DFT results

Ba2MgCu3Sn4 [P-4m2] was studied in DFT-r2SCAN, where its CIELAB lightness L* equals 70, its a* (CIELAB colour) equals 4, its CIELAB yellow-blue coordinate b* equals -3 and its C*ab equals 5. Within DFT-r2SCAN, DyReB4 [Pbam] is found to have an unscreened Drude plasma energy of 2.57 eV, a smallest eigenvalue of the unscreened plasma frequency tensor of 2.04 eV, an energy of the lowest plasmon mode of 21.77 eV, an opaque-surface solar absorptance α_sol of 53 %, a visible light transmittance of a 10 nm film of 28 % and a width of the hyperbolic region of 0.00 eV. Within r2SCAN+U+rVV10, TlPbFeBr5 [C2/c] is found to have a formation energy relative to the convex hull of 88 meV per atom, a density ρ of 5.14 g/cm3 and a formation enthalpy with spin-orbit coupling of -0.819 eV atom⁻¹. NbV2W [P4/mmm] was studied in DFT-r2SCAN, where its unsigned quadrupole coupling constant (QCC) of V equals 0.725 MHz, its highest V NQR frequency equals 0.155 MHz, its electric field gradient Vzz at W equals 1.31 ×10²¹ V/m² and its electric field gradient asymmetry η at the tungsten nucleus equals 0.00. CuSb2Xe4F20 [I-4] was studied in DFT-HSE06, where its calculated energy gap equals 4.51 eV. Within DFT-HSE06, MnSbO [P4/nmm] is found to have a calculated energy gap of 0.00 eV. Within DFT-HSE06, RbNbO3 [P4mm] is found to have a calculated energy gap of 3.06 eV. Ba4Nb4O11 [Cmmm] was studied in DFT-r2SCAN (remark: metallic, and in good metals electrons carry most of the heat), where its B/G ratio equals 1.84, its vl equals 6.48 km s⁻¹, its vt equals 3.64 km s⁻¹, its average acoustic velocity equals 4.05 km s⁻¹, its ΘD equals 494 K and its minimum lattice thermal conductivity κ_min equals 1.3 W/(m K). NiRh3Al4 [P4/mmm] was studied in DFT-r2SCAN, where its elastic modulus c11 equals 312 GPa, its elastic modulus c12 equals 140 GPa, its elastic modulus c13 equals 165 GPa, its elastic modulus c33 equals 282 GPa, its elastic modulus c44 equals 124 GPa and its elastic modulus c66 equals 125 GPa. RbAgCuBr6 [Cm] was studied in r2SCAN+rVV10, where its heat of formation equals -0.68 eV atom⁻¹. Within r2SCAN+rVV10, Rb2Cd3Br8 [C2/m] is found to have an electron effective mass along b of 0.35 m₀, an electron effective mass along the c axis of 0.40 m₀ and an effective electron mass along a* of 0.44 m₀. Within DFT-r2SCAN, Sc2Pd3Zn [P-3m1] is found to have a plasma energy of 4.69 eV, a square root of the mean-square Fermi velocity of 5.38 ×10⁵ m/s, a λ × ρ0 of 12.7 ×10⁻¹⁶ Ω m², a minimum unscreened plasma frequency of 4.54 eV, a maximum plasma frequency of 4.99 eV and a ρ × λ (best axis) of 11.2 ×10⁻¹⁶ Ω m². Within DFT-r2SCAN, TmRe2 [P63/mmc] is found to have an elastic modulus c11 of 327 GPa, an elastic modulus c12 of 183 GPa, an elastic modulus c13 of 164 GPa, an elastic modulus c33 of 341 GPa and an elastic modulus c44 of 47.3 GPa. Sc2In [P-62m] was studied in DFT-r2SCAN, where its absorptive part of the interband relative permittivity at 3 eV equals 9.1 and its absorptive part of the interband relative permittivity at 5 eV equals 5.8. CuZn2F6 [P21/c] was studied in DFT-r2SCAN, where its separation of the two highest valence bands in the VBM spin channel equals 0.00 eV and its E_VBM − E_VBM(opposite spin) equals 0.70 eV. Pd6Ag5Au [C2/m] was studied in DFT-r2SCAN, where its absorptive part of the interband relative permittivity at 3 eV equals 10 and its absorptive part of the interband relative permittivity at 5 eV equals 4.6. Within DFT-r2SCAN, AcAmZr2O7 [Imma] is found to have an effective DOS Nv (T = 300 K) of 5e+20 cm^-3, a separation of the two highest valence bands in the VBM spin channel of 0.09 eV and an E_VBM − E_VBM(opposite spin) of 2.02 eV. FeUCl6 [C2/m] was studied in r2SCAN+U+rVV10, where its minimum iron–chlorine bond distance d_min equals 2.44 Å and its minimum uranium–chlorine bond distance d_min equals 2.62 Å. Ca2MgIr2 [C2/c] was studied in DFT-r2SCAN, where its total magnetic moment per atom equals 0.10 μB per atom. Within DFT-r2SCAN, BaPd2InGa [P4/nmm] is found to have a ⟨V_Bader⟩(Ba) of 26.0 Å^3, a ⟨V_Bader⟩(Pd) of 24.4 Å^3, a ⟨V_Bader⟩(In) of 22.4 Å^3 and a ⟨V_Bader⟩(Ga) of 18.4 Å^3. CaSc2Au3 [P4/mmm] was studied in DFT-r2SCAN, where its absorptive part of the interband relative permittivity at 3 eV equals 8.2 and its absorptive part of the interband relative permittivity at 5 eV equals 6.7. FeInCr2O8 [C2/m] was studied in r2SCAN+U, where its minimum chromium–oxygen bond distance d_min equals 1.65 Å, its minimum iron–oxygen bond distance d_min equals 1.94 Å and its minimum indium–oxygen bond distance d_min equals 2.13 Å. La6SnS5 [C2/m] was studied in r2SCAN+rVV10, where its compression modulus equals 77 GPa. Within DFT-HSE06, Ca2CePuN4 [P2/m] is found to have a calculated Eg^dir of 1.41 eV. Within DFT-r2SCAN, CeMn2Si2 [I4/mmm] is found to have a real part of the dielectric function at 633 nm of 11 and an imaginary part of the relative permittivity at 633 nm of 21. Within r2SCAN+U, Cu3(CO3)2(OH)2 [P21/c] is found to have a minimum hydrogen–oxygen bond distance d_min of 0.97 Å, a minimum carbon–oxygen bond distance d_min of 1.28 Å and a minimum copper–oxygen bond distance d_min of 1.93 Å. Within r2SCAN+U, CeAsO4 [P21/c] is found to have an elastic modulus c44 of 45.3 GPa, an elastic modulus c55 of 40.8 GPa, an elastic modulus c66 of 40.9 GPa, an elastic modulus c15 of 2.5 GPa, an elastic modulus c25 of -11.7 GPa and an elastic modulus c35 of -9.2 GPa. Within DFT-r2SCAN, HfCrFe [Imma] is found to have a magnetic polarization J of 0.46 T and a spin polarization at the Fermi level of 31 %. Within DFT-r2SCAN, Ag3GeP7 [P21/m] is found to have an electron effective mass m* of 0.41 m₀. Within DFT-r2SCAN, Y3AlN [Pm-3m] is found to have a Fermi-level DOS projected onto Y 4d orbitals (per eV per Y atom) of 0.63, a Fermi-level DOS projected onto Al 3p orbitals (per eV per Al atom) of 0.012 and a Fermi-level DOS projected onto N 2p orbitals (per eV per N atom) of 0.026. FeTiAsO6 [P-31c] was studied in r2SCAN+U, where its average partial charge on iron by Bader partitioning equals 2.02 e, its average partial charge on titanium by Bader partitioning equals 2.39 e, its average partial charge on arsenic by Bader partitioning equals 2.89 e and its average partial charge on oxygen by Bader partitioning equals -1.22 e. Within r2SCAN+rVV10, La6PtP2Se3 [C2/m] is found to have a compression modulus of 72 GPa.